When a surface In atom (bonded to 3 P, and to 2 F of the adsorbate; 2.4 Å below the adsorbate-free surface's top heavy atom) beside reacted ClF3 (split into Cl (on In and P), 2 × F (on In) and F (on P)) on bare InP(110) (coverage 0.68 per nm²) is calculated with r²SCAN ΔSCF on r²SCAN+rVV10 geometries (remark: its lab check passed, but had no case like this; other products may be lower), the XPS chemical shift of In 3d5/2 from the substrate component is 0.20 eV, the initial-state component of the In 3d5/2 binding energy shift with respect to the substrate line is -0.15 eV and the In 3d5/2 final-state shift vs. the substrate line is 0.35 eV.